Calculated properties

ZrTi₂N₃ [P3̄m1], (101̄0)-oriented surface, 8.0 Å slab; PET-OMAD-S (machine-learned potential); surface energy σ 3.0 J/m^2
PdFe₃ [Fm3̄m], (110)-oriented surface, 4.1 Å slab; MEAM (force field); surface energy σ 1.7 J/m^2
Au₂AgPd [P6̄m2], (112̄0)-oriented surface, 7.2 Å slab; r2SCAN (remark: doubtful: it includes the strain energy of another functional's geometry); surface energy σ 1.2 J/m^2
corundum-type In2O3 [R-3c], (0001) surface, 12.3 Å film; RPBE (remark: doubtful: it includes the strain energy of another functional's geometry); surface energy σ 1.1 J/m^2